NbSn₂O₆ (#164), cell parameters taken from NbTi₂O₆ | r²SCAN | calculated band gap E_g 0.00 eV
cubic WO₃, -4.5% uniaxial deformation along [001], cell otherwise fixed | PBEsol | average nearest-neighbor distance ⟨d_NN⟩ 1.861 Å | shortest W–X distance (X in the first shell) 1.818 Å | longest center-to-vertex distance in the W coordination polyhedron 1.904 Å